Simulation summary

## a-Si₃N₄ with coverages of 4.3 nm⁻² for F and 4.3 nm⁻² for NH, etch step (*N)3SiF + H(g) → (*N)2SiHF + *N• (H• breaking the Si-N back bond, from the Si side), initial-state d(Si–F) = 1.58 Å, d(Si–N) = 1.73, 1.77, 1.80 Å, broken bond 1.80 Å, 1.16 nm² surface cell
r2SCAN+rVV10 results
remark: one patch of a glass that a learned potential made; one site of one small amorphous model; the surface is metastable, as it has a lower form
Hirshfeld charge of the reacting Si in the TS: 0.47 e
Hirshfeld charge of the reacting H in the TS: -0.02 e